Simulation summary

| Formula | Symmetry | Case | Theory | Remark | Energy of formation [eV/atom] | lab value |
|---|---|---|---|---|---|---|
| Mn$_{3}$Ag$_{0.75}$Cu$_{0.25}$N | Pm$\bar{3}$m | disordered solid solution | DFT-r2SCAN | - | -0.32 | - |
| La3FeO7 | Cmcm | - | DFT-r2SCAN | - | -2.97 | - |
| Ba2Al | I4/mmm | - | r2SCAN+rVV10 | - | -0.12 | - |
| LaMnC | P4/nmm | - | r2SCAN+rVV10 | - | -0.19 | - |
| Ba$_{0.9}$Ca$_{0.1}$WO$_{4}$ | I4$_{1}$/a | disordered solid solution | DFT-r2SCAN | - | -2.87 | - |
| Be$_{0.875}$Zn$_{0.125}$SiN$_{2}$ | Pna2$_{1}$ | disordered solid solution | DFT-r2SCAN | - | -1.32 | - |
| thallium oxychloride | Pmmn | - | r2SCAN+rVV10 | - | -0.89 | - |
| ScSe$_{0.233}$As$_{0.767}$ | Fm$\bar{3}$m | disordered solid solution | DFT-r2SCAN | - | -1.69 | - |
| SnH$_{2}$F$_{4}$ | Cc | - | r2SCAN+rVV10 | - | -1.97 | - |
| Ca3.5Sr0.5IrO6 | R-3c | random alloy | DFT-r2SCAN | - | -2.57 | - |
| Co2Fe0.5Mn0.5Al | Fm-3m | random alloy | DFT-r2SCAN | - | -0.38 | - |
| post-perovskite CaRhO$_{3}$ | - | - | DFT-r2SCAN | - | -1.92 | - |
| tin triphosphide | R$\bar{3}$m | - | DFT-r2SCAN | - | -0.03 | - |
| Ca$_{2}$NiSi | R3m | - | r2SCAN+rVV10 | - | -0.45 | - |
| Mo$_{0.5}$Cr$_{0.5}$Si$_{2}$ | P6$_{2}$22 | disordered solid solution | DFT-r2SCAN | - | -0.32 | - |
| ZnSn$_{0.5}$Ge$_{0.5}$As$_{2}$ | I$\bar{4}$2d | disordered solid solution | r2SCAN+rVV10 | - | -0.23 | - |
| C$_{7}$H$_{7}$N$_{2}$O$_{8}$Pr | P$\bar{1}$ | - | r2SCAN+rVV10 | - | -1.01 | - |
| (Gd$_{0.125}$Bi$_{0.875}$)$_{2}$Sn$_{2}$O$_{7}$ | Fd$\bar{3}$m | disordered solid solution | DFT-r2SCAN | The cell didn't keep the structure that is given, since the atoms of one kind of site moved 0.34 Å together, so its values are those of a distorted form | -1.78 | - |
| InAsSb (11.1% Sb) | F$\bar{4}$3m | disordered solid solution | r2SCAN+rVV10 | - | -0.34 | - |
| Co0.75Fe0.25B | Pnma | random alloy | DFT-r2SCAN | - | -0.25 | - |
| Pd$_{5}$As | C2/m | - | DFT-r2SCAN | - | -0.27 | - |
| Ca3AsCl3 | Pm-3m | - | r2SCAN+rVV10 | - | -2.36 | - |
| Ba2Bi2O2Se3 | C2/m | - | r2SCAN+rVV10 | - | -1.74 | - |
| cubic tantalum monocarbide | - | - | DFT-r2SCAN | - | -0.69 | formation enthalpy = -146.5 kJ/mol (298 K) |